Within DFT-r2SCAN, the (211) surface of Rh5Pt4 [I4/mmm] is found to have an E_vac − EF of 4.9 eV. Within DFT-r2SCAN, the (011) surface of Sc6Co2In [Immm] is found to have an E_vac − EF of 3.9 eV. the Nb5AlSn2 (210) surface [I4/mcm, no. 140] was studied in DFT-r2SCAN, where its E_vac − EF equals 3.9 eV. Within DFT-r2SCAN, the (111) surface of Cu2Sb-type MnAlGe [P4/nmm] is found to have an E_vac − EF of 4.5 eV.